SevenNet-0 (machine-learned potential) run on TaZrC (space group No. 157) finished: elastic modulus C44 = 61.38 GPa, isotropic Poisson ratio (VRH) = 0.387, polycrystalline P-wave velocity = 5.239 km s⁻¹, polycrystalline transverse sound velocity = 2.250 km s⁻¹, Debye temperature ΘD from the average sound velocity = 305.1 K
PET-OMat-S (machine-learned potential) run on TaPdZn₂ (space group No. 123) finished: elastic modulus C44 = 91.38 GPa, isotropic Poisson ratio (VRH) = 0.346, polycrystalline P-wave velocity = 4.315 km s⁻¹, polycrystalline transverse sound velocity = 2.094 km s⁻¹, Debye temperature ΘD from the average sound velocity = 282.1 K
DFT-PBEsol run on AgYScAl (space group No. 216) finished: elastic modulus C44 = 46.61 GPa, Drude plasma energy ħω_p averaged over directions = 3.109 eV, direction-averaged ρλ = 16.73 10⁻¹⁶ Ω m², isotropic Poisson ratio (VRH) = 0.328, polycrystalline P-wave velocity = 4.771 km s⁻¹, polycrystalline transverse sound velocity = 2.414 km s⁻¹
PET-OMat-S (machine-learned potential) run on HfW₄VN₆ (space group No. 156) (remark: not the ground state) finished: elastic modulus C44 = 114.9 GPa, isotropic Poisson ratio (VRH) = 0.397, polycrystalline P-wave velocity = 5.406 km s⁻¹, polycrystalline transverse sound velocity = 2.239 km s⁻¹, Debye temperature ΘD from the average sound velocity = 346.9 K
PET-MAD-S 1.6 (machine-learned potential) run on ordered PtTa₀.₇₅Nb₀.₂₅ (space group No. 139) finished: elastic modulus C44 = 130.5 GPa, isotropic Poisson ratio (VRH) = 0.286, polycrystalline P-wave velocity = 4.596 km s⁻¹, polycrystalline transverse sound velocity = 2.517 km s⁻¹, Debye temperature ΘD from the average sound velocity = 330.4 K
SevenNet-0 (machine-learned potential) run on CaRhSi (space group P4/nmm) finished: elastic modulus C44 = 28.98 GPa, isotropic Poisson ratio (VRH) = 0.286, polycrystalline P-wave velocity = 4.694 km s⁻¹, polycrystalline transverse sound velocity = 2.571 km s⁻¹, Debye temperature ΘD from the average sound velocity = 313.5 K
PET-OMAD-S (machine-learned potential) run on Ca2Rh3P (space group R-3m) finished: elastic modulus C44 = 32.46 GPa, isotropic Poisson ratio (VRH) = 0.322, polycrystalline P-wave velocity = 5.250 km s⁻¹, polycrystalline transverse sound velocity = 2.689 km s⁻¹, Debye temperature ΘD from the average sound velocity = 353.7 K
SevenNet-l3i5 (machine-learned potential) run on Be₃MgS₂Se₂ (space group No. 160) finished: elastic modulus C44 = 17.39 GPa, isotropic Poisson ratio (VRH) = 0.335, polycrystalline P-wave velocity = 6.007 km s⁻¹, polycrystalline transverse sound velocity = 2.990 km s⁻¹, Debye temperature ΘD from the average sound velocity = 381.5 K
PET-OMAD-S (machine-learned potential) run on RbBeAs (space group No. 187) finished: elastic modulus C44 = 21.59 GPa, isotropic Poisson ratio (VRH) = 0.190, polycrystalline P-wave velocity = 4.562 km s⁻¹, polycrystalline transverse sound velocity = 2.823 km s⁻¹, Debye temperature ΘD from the average sound velocity = 322.6 K
MACE-MPA-0 (machine-learned potential) run on ordered Hf₀.₅Zr₀.₅GeAs (space group No. 99) finished: elastic modulus C44 = 33.64 GPa, isotropic Poisson ratio (VRH) = 0.282, polycrystalline P-wave velocity = 4.749 km s⁻¹, polycrystalline transverse sound velocity = 2.619 km s⁻¹, Debye temperature ΘD from the average sound velocity = 328.4 K
PET-OMat-S (machine-learned potential) run on AlNiP (space group I4/mmm) finished: elastic modulus C44 = 14.69 GPa, isotropic Poisson ratio (VRH) = 0.386
DFT-PBEsol run on Ag₂GaSn (space group No. 123) finished: elastic modulus C44 = -5.29 GPa, Drude plasma energy ħω_p averaged over directions = 8.793 eV, basal-plane Drude plasma energy ħω_p = 9.034 eV, intraband plasma energy for polarisation parallel to the c axis = 8.290 eV, direction-averaged ρλ = 8.550 10⁻¹⁶ Ω m², ρλ figure of merit for basal-plane transport = 8.044 10⁻¹⁶ Ω m²
MACE-MPA-0 (machine-learned potential) run on NiCuAl₂ (space group No. 187) finished: elastic modulus C44 = 71.92 GPa, isotropic Poisson ratio (VRH) = 0.291, polycrystalline P-wave velocity = 5.908 km s⁻¹, polycrystalline transverse sound velocity = 3.207 km s⁻¹, Debye temperature ΘD from the average sound velocity = 454.1 K
PET-MAD-S 1.6 (machine-learned potential) run on ordered HgS₀.₆Te₀.₄ (space group No. 119) finished: elastic modulus C44 = 19.70 GPa, isotropic Poisson ratio (VRH) = 0.369, polycrystalline P-wave velocity = 2.919 km s⁻¹, polycrystalline transverse sound velocity = 1.329 km s⁻¹, Debye temperature ΘD from the average sound velocity = 144.2 K
DFT-HSE06 run on Sr2Fe2OS2Cl2 (space group I4/mmm) finished: elastic modulus C44 = 25.17 GPa, maximum spin magnetic moment on a single atom = 3.571 μ_B, isotropic Poisson ratio (VRH) = 0.306
GFN1-xTB (tight binding) run on ordered MoS₀.₅Se₁.₂₅Te₀.₂₅ (space group No. 156) (remark: doubtful: it relaxed to a cell whose proportions differ from the given one's by over 8%) finished: elastic modulus C44 = 13.13 GPa, isotropic Poisson ratio (VRH) = 0.294
MACE-MPA-0 (machine-learned potential) run on Mg₃InGaO₆ (space group No. 160) finished: elastic modulus C44 = 51.21 GPa, isotropic Poisson ratio (VRH) = 0.328, polycrystalline P-wave velocity = 6.712 km s⁻¹, polycrystalline transverse sound velocity = 3.397 km s⁻¹, Debye temperature ΘD from the average sound velocity = 492.5 K
DFT-PBEsol run on In6AlAs7 (space group I-4m2) finished: elastic modulus C44 = 36.73 GPa, isotropic Poisson ratio (VRH) = 0.292, Vickers hardness predicted by an empirical model = 4.191 GPa, polycrystalline P-wave velocity = 4.193 km s⁻¹, polycrystalline transverse sound velocity = 2.272 km s⁻¹, Debye temperature ΘD from the average sound velocity = 250.5 K
MACE-MPA-0 (machine-learned potential) run on Zr₄AsC₂S (space group No. 187) finished: elastic modulus C44 = 107.8 GPa, isotropic Poisson ratio (VRH) = 0.251, polycrystalline P-wave velocity = 6.622 km s⁻¹, polycrystalline transverse sound velocity = 3.820 km s⁻¹, Debye temperature ΘD from the average sound velocity = 501.2 K
EAM (force field) run on WCu2Al (space group P4mm) finished: elastic modulus C44 = 61.37 GPa, isotropic Poisson ratio (VRH) = 0.334, polycrystalline P-wave velocity = 4.152 km s⁻¹, polycrystalline transverse sound velocity = 2.071 km s⁻¹, Debye temperature ΘD from the average sound velocity = 282.8 K
DFT-PBEsol run on In3P2Sb (space group P-4m2) finished: elastic modulus C44 = 33.85 GPa, isotropic Poisson ratio (VRH) = 0.301, Vickers hardness predicted by an empirical model = 3.953 GPa, polycrystalline P-wave velocity = 4.213 km s⁻¹, polycrystalline transverse sound velocity = 2.249 km s⁻¹, Debye temperature ΘD from the average sound velocity = 245.6 K
PET-OMAD-S (machine-learned potential) run on CSi₃ (space group No. 164) finished: elastic modulus C44 = 63.72 GPa, isotropic Poisson ratio (VRH) = 0.306, Vickers hardness predicted by an empirical model = 7.695 GPa, polycrystalline P-wave velocity = 8.148 km s⁻¹, polycrystalline transverse sound velocity = 4.304 km s⁻¹, Debye temperature ΘD from the average sound velocity = 587.1 K
MACE-MPA-0 (machine-learned potential) run on KNa₂BiBr₆ (space group No. 146) finished: elastic modulus C44 = 6.53 GPa, isotropic Poisson ratio (VRH) = 0.328, polycrystalline P-wave velocity = 2.459 km s⁻¹, polycrystalline transverse sound velocity = 1.244 km s⁻¹, Debye temperature ΘD from the average sound velocity = 126.3 K
DFT-HSE06 run on Sr₂GaO₄ (space group No. 139) finished: elastic modulus C44 = 9.91 GPa, isotropic Poisson ratio (VRH) = 0.383, polycrystalline P-wave velocity = 5.373 km s⁻¹, polycrystalline transverse sound velocity = 2.341 km s⁻¹, Debye temperature ΘD from the average sound velocity = 329.4 K
PET-OMat-S (machine-learned potential) run on TiTaNb₂N₄ (space group No. 99) finished: elastic modulus C44 = 68.73 GPa, isotropic Poisson ratio (VRH) = 0.321, polycrystalline P-wave velocity = 6.974 km s⁻¹, polycrystalline transverse sound velocity = 3.580 km s⁻¹, Debye temperature ΘD from the average sound velocity = 542.1 K
DFT-PBEsol run on TiAu5 (space group P-62m) finished: elastic modulus C44 = 33.47 GPa, Drude plasma energy ħω_p averaged over directions = 4.258 eV, basal-plane Drude plasma energy ħω_p = 3.933 eV, intraband plasma energy for polarisation parallel to the c axis = 4.842 eV, direction-averaged ρλ = 12.60 10⁻¹⁶ Ω m², ρλ figure of merit for basal-plane transport = 16.55 10⁻¹⁶ Ω m²
PET-OMat-S (machine-learned potential) run on VW₂NbSi₈ (space group No. 123) finished: elastic modulus C44 = 168.8 GPa, isotropic Poisson ratio (VRH) = 0.203, polycrystalline P-wave velocity = 7.113 km s⁻¹, polycrystalline transverse sound velocity = 4.344 km s⁻¹, Debye temperature ΘD from the average sound velocity = 596.1 K
PET-OMat-S (machine-learned potential) run on Cs₅AuI₄ (space group No. 139) finished: elastic modulus C44 = 2.32 GPa, isotropic Poisson ratio (VRH) = 0.295, polycrystalline P-wave velocity = 1.871 km s⁻¹, polycrystalline transverse sound velocity = 1.008 km s⁻¹, Debye temperature ΘD from the average sound velocity = 85.97 K
DFT-PBEsol run on ZnTl2Se4 (space group I-42m) finished: elastic modulus C44 = 22.93 GPa, isotropic Poisson ratio (VRH) = 0.282, polycrystalline P-wave velocity = 2.744 km s⁻¹, polycrystalline transverse sound velocity = 1.512 km s⁻¹, Debye temperature ΘD from the average sound velocity = 166.0 K
PET-OMAD-S (machine-learned potential) run on Mg2Zn3S2Se3 (space group R3m) finished: elastic modulus C44 = 17.26 GPa, isotropic Poisson ratio (VRH) = 0.334, polycrystalline P-wave velocity = 4.673 km s⁻¹, polycrystalline transverse sound velocity = 2.334 km s⁻¹, Debye temperature ΘD from the average sound velocity = 276.4 K
DFT-HSE06 run on Mn2AlSi2 (space group P-3m1) (remark: not the ground state) finished: elastic modulus C44 = 5.26 GPa, maximum spin magnetic moment on a single atom = 2.967 μ_B
PET-MAD-S 1.6+D3(BJ) (machine-learned potential) run on ScGaAlN₃ (space group No. 107) finished: elastic modulus C44 = 198.0 GPa, isotropic Poisson ratio (VRH) = 0.208, polycrystalline P-wave velocity = 9.287 km s⁻¹, polycrystalline transverse sound velocity = 5.639 km s⁻¹, Debye temperature ΘD from the average sound velocity = 872.4 K